Simulation summary

| Crystal | Symmetry | Theory | Result |
|---|---|---|---|
| ZrHfZn | I4mm | HSE06 | second-order elastic constant C13 88.05 GPa; second-order elastic constant C33 149.3 GPa; second-order elastic constant C44 105.8 GPa; Poisson's ratio νH in the Hill approximation 0.256; vL (polycrystal) 4.579 km/s; S-wave velocity of the polycrystalline material 2.624 km/s |
| BaMn2Sn2 | I4/mmm, tetragonal | SCAN+rVV10 | volume 25.9 Å^3/atom |
| HfTiGe2O8 | Cmmm, orthorhombic | HSE06 | calculated Eg (direct) 3.104 eV |
| Co3Al | I4/mmm, tetragonal | HSE06 | calculated band gap 0.00 eV |